With optB88-vdW, we obtain for GeSSeSn (Pmc2₁, orthorhombic) (+2% biaxial strain in the (001) plane) an average electron effective mass of 0.30 mₑ. With PBEsol, we obtain for Pb3HfZr2S9 (Cmmm) (on the lattice of Pb3HfTi2S9) (remark: doubtful) an average electron effective mass of 0.23 mₑ. Calculations on HfS₈Sn₃ (C2/m, monoclinic) (+1.5% biaxial strain in the (100) plane, other dimensions held) with r²SCAN+D3(BJ) yield an average electron effective mass of 0.49 mₑ. With PBE+D3, we obtain for AlAs₄Ga₄P (I4̄m2, tetragonal) an average electron effective mass of 0.06 mₑ. Calculations on B₇GaN₈ (Imm2, orthorhombic) with rev-vdW-DF2 yield an average electron effective mass of 0.59 mₑ. Calculations on CuGaO₈W₂ (P2, monoclinic) (-1% uniaxial strain along [100]) with PBE (remark: doubtful: the differences between the cells may be largely numerical noise or rounding) yield an average electron effective mass of 1.61 mₑ. Calculations on ordered Hf₀.₇₅Zr₀.₂₅O₂ (P1, triclinic) (+0.75% biaxial strain in the (001) plane) with r²SCAN yield an average electron effective mass of 2.09 mₑ. With PBEsol, we obtain for AlGaIn₂N₄ (Cm, monoclinic) an average electron effective mass of 0.09 mₑ. With rev-vdW-DF2, we obtain for Bi₃GeSbTe₇ (P3m1, trigonal) an average electron effective mass of 0.11 mₑ. With LDA+U, we obtain for ordered Mg₀.₇₅Zn₀.₂₅Se (Cmmm, orthorhombic) an average electron effective mass of 0.27 mₑ. With r²SCAN, we obtain for AlCs₂GaS₄ (C2, monoclinic) (-1.2% biaxial strain in the (001) plane) an average electron effective mass of 0.40 mₑ. Calculations on In3AlO6 (R3) (+0.8% biaxial strain in the (0001) plane) with PBEsol yield an average electron effective mass of 0.20 mₑ. With PBE, we obtain for magnesium difluoride (MgF₂) (Pa3̄, cubic) (at 20 GPa) an average electron effective mass of 0.52 mₑ. With PBEsol, we obtain for CaO₆PbZr₂ (P4/mmm, tetragonal) (remark: doubtful) an average electron effective mass of 0.69 mₑ. Calculations on AsO₈PSc₂ (I4̄m2, tetragonal) (-0.75% biaxial strain in the (001) plane) with mBJ yield an average electron effective mass of 0.89 mₑ. With PBEsol, we obtain for Al₂GaInO₆ (Cm, monoclinic) an average electron effective mass of 0.29 mₑ. With PBE, we obtain for SSe₄TeZn₆ (P3m1, trigonal) an average electron effective mass of 0.09 mₑ. Calculations on MgSc6HfO12 (C2) with LDA yield an average electron effective mass of 0.72 mₑ. With PBEsol, we obtain for B₄Co₃LaO₁₂ (R32, rhombohedral) (+3% biaxial strain in the (0001) plane, other dimensions held) an average electron effective mass of 1.62 mₑ. With PBEsol, we obtain for BST 50/50 (BaSrTi₂O₆) (Pmm2, orthorhombic) (+2.25% uniaxial strain along [100]) an average electron effective mass of 0.58 mₑ. Calculations on GaAlB3N5 (R3m) (+1.5% biaxial strain in the (11-20) plane) with PBEsol (remark: doubtful) yield an average electron effective mass of 0.45 mₑ. Calculations on Li₂O₆PTa (R3, rhombohedral) with PW91 yield an average electron effective mass of 1.23 mₑ. Calculations on Ga₄S₂SeTe (P3m1, trigonal) with PBE+D3(BJ) yield an average electron effective mass of 0.13 mₑ. Calculations on Ag6SiCrO8 (R3) with PBEsol+U (remark: doubtful: it relaxed to a cell whose proportions differ from the given one's by over 8%) yield an average electron effective mass of 0.82 mₑ. Calculations on a two-dimensional (2D) nanosheet of ordered MoS₁.₅Se₀.₅ (+2% biaxial strain in its plane) with SCAN yield an average electron effective mass of 0.40 mₑ. With PBEsol, we obtain for SnSiO4 (P21) an average electron effective mass of 0.53 mₑ. Calculations on Ba2PbGeF12 (C2/m) (-4.5% uniaxial strain along [010]) with SCAN yield an average electron effective mass of 1.29 mₑ. Calculations on ordered Sr₀.₅Ca₀.₅O (R3̄m, rhombohedral) with SCAN yield an average electron effective mass of 0.55 mₑ. Calculations on Ge₂N₂O (Cmc2₁, orthorhombic) with mBJ yield an average electron effective mass of 0.38 mₑ. With PBE, we obtain for Al₃Ga₂InP₆ (Pm, monoclinic) (+1% biaxial strain in the (010) plane) (remark: doubtful) an average electron effective mass of 0.40 mₑ. Calculations on BaPbTi2O6 (Pm) (-1.5% biaxial strain in the (001) plane, other dimensions held) with PBEsol yield an average electron effective mass of 0.69 mₑ. With PBE, we obtain for geikielite (magnesium titanium trioxide) (R3̄, rhombohedral) (-2% biaxial strain in the (0001) plane) (remark: doubtful) an average electron effective mass of 4.07 mₑ.